{"compound": "Pb2SiS4", "space_group": "P21/m", "method": "DFT-r2SCAN", "conduction-band effective mass [m₀]": 0.39}
{"compound": "3R-AgGaO2", "method": "DFT-PBEsol", "conduction-band effective mass [m₀]": 0.33}
{"compound": "InGa3Al3As7", "space_group": "R3m", "system": "-1.5% biaxial strain in the (0001) plane", "method": "DFT-r2SCAN", "conduction-band effective mass [m₀]": 0.08}
{"compound": "CaMgLa2O5", "space_group": "Immm", "method": "PBEsol+D3", "conduction-band effective mass [m₀]": 1.25}
{"compound": "C7H5Br2NO2", "space_group": "P-1", "system": "-3% uniaxial strain along [001]", "method": "r²SCAN+rVV10", "remark": "doubtful", "conduction-band effective mass [m₀]": 5.65}
{"compound": "Mg2MnSe3", "space_group": "Imm2", "method": "DFT (LDA)", "conduction-band effective mass [m₀]": 1.81}
{"compound": "C4Cl3CoO4Si", "space_group": "R3", "system": "-1.5% uniaxial strain along [11-20]", "method": "r²SCAN+rVV10", "conduction-band effective mass [m₀]": 6.59}
{"compound": "Sn2HgZnS4", "space_group": "Cm", "method": "DFT (LDA)", "conduction-band effective mass [m₀]": 0.18}
{"compound": "VSnO4", "space_group": "Pmc21", "method": "DFT-HSE06", "remark": "doubtful", "conduction-band effective mass [m₀]": 4.01}
{"compound": "PF3", "space_group": "P63", "system": "at 3 GPa", "method": "rev-vdW-DF2", "remark": "doubtful", "conduction-band effective mass [m₀]": 1.77}
{"compound": "β-Zn2P2O7", "space_group": "C2/m", "method": "DFT-r2SCAN", "conduction-band effective mass [m₀]": 0.43}
{"compound": "GaAl5P5As", "space_group": "P3m1", "system": "-2.4% biaxial strain in the (0001) plane", "method": "DFT-PBEsol", "conduction-band effective mass [m₀]": 0.32}